nickel film strained to the in-plane lattice constant of fcc Co(100), 2 monolayers
functional: r2SCAN+rVV10
work function: 5.04 eV
shortest distance between the first layer and substrate Co atoms: 2.48 angstrom
Bader atomic charge averaged over the first layer: -0.06 e
absolute value of the Hirshfeld-projected spin moment per atom, top layer: 0.76 μ_B
top-layer d-band center, ε$_{d}$ − E$_{F}$: -1.61 eV

NbAs (space group I41md), free-standing 0.59 nm thick (001) film, 4 atomic layers, unlike faces with the top one Nb-terminated
functional: PBEsol on rescaled r2SCAN geometries
remark: this method missed its lab check on elements' work functions
work function Φ averaged over both faces: 4.48 eV

Rh(111) substrate with a pseudomorphic Ta coating, 3 monolayers
functional: r2SCAN+rVV10
remark: the slab's magnetism may be an artefact
work function: 5.62 eV
shortest distance between the first layer and substrate Rh atoms: 2.73 angstrom
Bader atomic charge averaged over the first layer: 0.40 e
absolute value of the Hirshfeld-projected spin moment per atom, top layer: 0.00 μ_B
top-layer d-band center, ε$_{d}$ − E$_{F}$: 0.98 eV

Cl-adsorbed Pd(110) (θ = 14.0 Cl/nm², initially adsorbate-free surface), simulation cell with a 0.86 nm² cross-section parallel to the surface
functional: rev-vdW-DF2//r2SCAN+rVV10
remark: a rebuilt layer, which a real surface needn't reach; its electronic state is in doubt; r2SCAN+rVV10 missed its lab check on level shifts; r2SCAN+rVV10's magnetism here may be an artefact
work function: 6.20 eV
Δφ vs. the unmodified surface: 1.16 eV

Rh(110) substrate with a pseudomorphic Pt coating, 1 ML
functional: r2SCAN+rVV10
remark: the slab's magnetism may be an artefact
work function: 5.28 eV
shortest distance between the first layer and substrate Rh atoms: 2.66 angstrom
Bader atomic charge averaged over the first layer: -0.21 e
absolute value of the Hirshfeld-projected spin moment per atom, top layer: 0.07 μ_B
top-layer d-band center, ε$_{d}$ − E$_{F}$: -2.48 eV

Si-terminated PtSi(011) surface with adsorbed I atoms (lattice axes b < a < c), 1.58 nm² of surface per periodic cell
functional: rev-vdW-DF2
Φ(θ = 0.6 nm⁻²): 5.08 eV
Bader net charge per adsorbed species (mean) at 0.6/nm²: -0.43 e
Φ(θ = 2.5 nm⁻²): 5.06 eV
Bader net charge per adsorbed species (mean) at 2.5/nm²: -0.42 e
Φ(θ = 3.8 nm⁻²): 5.04 eV
Bader net charge per adsorbed species (mean) at 3.8/nm²: -0.42 e

pseudomorphic Rh on Ag(111), 1 monolayer
functional: r2SCAN+rVV10
work function: 5.38 eV
shortest distance between the first layer and substrate Ag atoms: 2.79 angstrom
Bader atomic charge averaged over the first layer: -0.07 e
absolute value of the Hirshfeld-projected spin moment per atom, top layer: 1.03 μ_B
top-layer d-band center, ε$_{d}$ − E$_{F}$: -1.33 eV

adlayer of acac on Ru(0001), 1.02 nm² cell, acac: acetylacetonate
functional: rev-vdW-DF2
remark: a forced packing, past saturation
Φ(θ = 5.9 nm⁻²): 4.71 eV
Bader net charge per adsorbed species (mean) at 5.9/nm²: -0.50 e

Si-terminated hexagonal MoSi$_{2}$(10-11) with an adsorbed layer of CH, 1.07 nm² of surface per periodic cell
functional: rev-vdW-DF2
Φ(θ = 0.9 nm⁻²): 4.93 eV
Bader net charge per adsorbed species (mean) at 0.9/nm²: -1.75 e
Φ(θ = 3.7 nm⁻²): 4.49 eV
Bader net charge per adsorbed species (mean) at 3.7/nm²: -1.71 e
Φ(θ = 5.6 nm⁻²): 4.37 eV
Bader net charge per adsorbed species (mean) at 5.6/nm²: -1.71 e

an adlayer of CN on Co/Si-terminated CoSi(100), 1.17 nm² cell
functional: rev-vdW-DF2
remark: the surface itself rearranges; at best metastable in rev-vdW-DF2; may be far too high, as forms that rebuild the surface were set aside
Φ(θ = 11.9 nm⁻²): 8.31 eV
Bader net charge per adsorbed species (mean) at 11.9/nm²: -0.87 e

pseudomorphic copper on a bare TiC (100) surface, 1 ML
functional: r2SCAN+rVV10
work function: 4.57 eV
shortest distance between the first layer and substrate C atoms: 1.90 angstrom
Bader atomic charge averaged over the first layer: 0.00 e
absolute value of the Hirshfeld-projected spin moment per atom, top layer: 0.29 μ_B
top-layer d-band center, ε$_{d}$ − E$_{F}$: -2.51 eV

an adlayer of atomic H on Mo(321), 1.11 nm² cell
functional: rev-vdW-DF2
Φ(θ = 16.2 nm⁻²): 5.18 eV
Bader net charge per adsorbed species (mean) at 16.2/nm²: -0.41 e
Φ(θ = 21.6 nm⁻²): 5.23 eV
Bader net charge per adsorbed species (mean) at 21.6/nm²: -0.38 e
Φ(θ = 23.4 nm⁻²): 5.21 eV
Bader net charge per adsorbed species (mean) at 23.4/nm²: -0.36 e

(CH$_{3}$)$_{3}$CN on Si-terminated t-WSi$_{2}$(112), 1.66 nm² of surface per periodic cell
functional: rev-vdW-DF2
Φ(θ = 2.4 nm⁻²): 3.38 eV
Bader net charge per adsorbed species (mean) at 2.4/nm²: -1.46 e
Φ(θ = 4.2 nm⁻²): 3.53 eV
Bader net charge per adsorbed species (mean) at 4.2/nm²: -1.40 e

H-adsorbed Ni(100) (θ = 25.0 H/nm², initially adsorbate-free surface), simulation cell with a 0.96 nm² cross-section parallel to the surface
functional: r2SCAN+rVV10
remark: a rebuilt layer, which a real surface needn't reach; its electronic state is in doubt; this method missed its lab check on level shifts
work function: 5.17 eV
Δφ vs. the unmodified surface: 0.12 eV

Al (space group Fm-3m), freestanding [111]-oriented nanowire, 0.75 nm in diameter,, 19 atoms in one repeat length
functional: PBEsol on rescaled r2SCAN geometries
remark: this method missed its lab check on elements' work functions
work function: 4.14 eV

O adlayer on the Ir(211) surface, 1.09 nm² of surface per periodic cell
functional: rev-vdW-DF2
remark: the surface itself rearranges; a forced packing, past saturation
Φ(θ = 20.1 nm⁻²): 7.03 eV
Bader net charge per adsorbed species (mean) at 20.1/nm²: -0.71 e

Zn(0001) substrate with a pseudomorphic Ru coating, 1 ML
functional: r2SCAN+rVV10
work function: 5.47 eV
shortest distance between the first layer and substrate Zn atoms: 2.62 angstrom
Bader atomic charge averaged over the first layer: -0.15 e
absolute value of the Hirshfeld-projected spin moment per atom, top layer: 0.73 μ_B
top-layer d-band center, ε$_{d}$ − E$_{F}$: -1.46 eV

TiN(111), with a full layer of O in the places of the next N, after adsorbing 12.9 F per nm², 0.93 nm² cell
functional: r2SCAN+rVV10
remark: a rebuilt layer, which a real surface needn't reach
work function: 6.75 eV
Δφ vs. the unmodified surface: 1.12 eV

Ta (space group Im-3m), unsupported 0.23-nm-thick nanosheet with (110) faces, made, 1-atom-thick layer
functional: r2SCAN
remark: this method missed its lab check on elements' work functions
work function: 4.83 eV

an adlayer of SiCl on Rh(211), 1.07 nm² cell
functional: rev-vdW-DF2
remark: the surface itself rearranges; at best metastable in rev-vdW-DF2
Φ(θ = 10.3 nm⁻²): 5.32 eV
Bader net charge per adsorbed species (mean) at 10.3/nm²: 0.70 e

Ag (space group Fm-3m), unsupported 1.9-nm-thick nanosheet with (111) faces, made, 8 monolayers
functional: PBEsol on rescaled r2SCAN geometries
remark: this method missed its lab check on elements' work functions
work function: 4.64 eV

an adlayer of NH2 on Si-terminated CoSi2(111), 1.12 nm² cell
functional: rev-vdW-DF2
Φ(θ = 8.1 nm⁻²): 2.82 eV
Bader net charge per adsorbed species (mean) at 8.1/nm²: -0.70 e

γ-TiAl(110) (Al termination) with a CO adlayer, 1.37 nm² of surface per periodic cell
functional: rev-vdW-DF2
Φ(θ = 0.7 nm⁻²): 4.32 eV
Bader net charge per adsorbed species (mean) at 0.7/nm²: -2.06 e
Φ(θ = 2.9 nm⁻²): 4.15 eV
Bader net charge per adsorbed species (mean) at 2.9/nm²: -2.28 e
Φ(θ = 4.4 nm⁻²): 4.93 eV
Bader net charge per adsorbed species (mean) at 4.4/nm²: -1.59 e

Au(111) substrate with a pseudomorphic Ti coating, 1 ML
functional: r2SCAN+rVV10
work function: 4.41 eV
shortest distance between the first layer and substrate Au atoms: 2.76 angstrom
Bader atomic charge averaged over the first layer: 0.54 e
absolute value of the Hirshfeld-projected spin moment per atom, top layer: 1.07 μ_B
top-layer d-band center, ε$_{d}$ − E$_{F}$: 1.02 eV

AlRu (space group Pm-3m), unsupported 1.05-nm-thick nanosheet with (110) faces, made, slab of 5 atomic layers, ordered H adlayer (7.9 atoms/nm²) on the top surface
functional: RPBE on rescaled r2SCAN geometries
remark: this method missed its lab check on elements' work functions
work function Φ averaged over both faces: 4.71 eV

NiAl(110) with a mixed Al/Ni surface termination, covered by an acac adlayer, 1.64 nm² cell, acac: acetylacetonate
functional: rev-vdW-DF2
Φ(θ = 4.3 nm⁻²): 3.18 eV
Bader net charge per adsorbed species (mean) at 4.3/nm²: -1.01 e

O adlayer on the Cu(111) surface, 0.9 nm² of surface per periodic cell
functional: rev-vdW-DF2
remark: the surface itself rearranges; may be far too high, as forms that rebuild the surface were set aside
Φ(θ = 12.2 nm⁻²): 6.77 eV
Bader net charge per adsorbed species (mean) at 12.2/nm²: -0.87 e

Si-terminated ZrSi$_{2}$(021) surface with an adsorbed SiCl layer (lattice constants c < a < b), 0.92 nm² of surface per periodic cell
functional: rev-vdW-DF2
Φ(θ = 1.1 nm⁻²): 5.09 eV
Bader net charge per adsorbed species (mean) at 1.1/nm²: -0.30 e
Φ(θ = 2.2 nm⁻²): 5.20 eV
Bader net charge per adsorbed species (mean) at 2.2/nm²: -0.35 e
Φ(θ = 3.3 nm⁻²): 5.18 eV
Bader net charge per adsorbed species (mean) at 3.3/nm²: -0.40 e

AlPt (space group P2$_{1}$3), unsupported 1.22-nm-thick nanosheet with (100) faces, made, 10 atomic layers, both surfaces Al/Pt-terminated and cleaved 0.92 Å above the next Al/Pt layer
functional: r2SCAN
remark: this method missed its lab check on elements' work functions
work function: 4.50 eV

pseudomorphic Al on Hf(0001), 3 monolayers
functional: r2SCAN+rVV10
remark: the slab's magnetism may be an artefact
work function: 4.35 eV
shortest distance between the first layer and substrate Hf atoms: 2.96 angstrom
absolute value of the Hirshfeld-projected spin moment per atom, top layer: 0.00 μ_B

an adlayer of atomic C on Si/Ti-terminated Ti5Si3(0001), 1.44 nm² cell
functional: rev-vdW-DF2
remark: the surface itself rearranges; lies above a mixture of thinner and denser layers in rev-vdW-DF2; the program warned about an electronic state
Φ(θ = 12.5 nm⁻²): 5.09 eV
Bader net charge per adsorbed species (mean) at 12.5/nm²: -2.05 e

Al$_{3}$Sc (space group Pm-3m), unsupported 1.02-nm-thick nanosheet with (100) faces, made, thickness 5 atomic layers, two Al-terminated surfaces, plus an ordered top-side F adlayer, areal density 6 at./nm²
functional: RPBE on rescaled r2SCAN geometries
remark: this method missed its lab check on elements' work functions
work function Φ averaged over both faces: 4.14 eV